Formula, Case, Functional, Remark, Calculated energy gap in an applied field of 2 V/nm [eV]
AbC/AcB structure of antiparallel (AP) bilayer PtS2, "sites lettered from the bottom, anions in capitals, in an applied vertical field D/ε0, positive upward, atoms held fixed", LDA, not checked against measurements, 0.925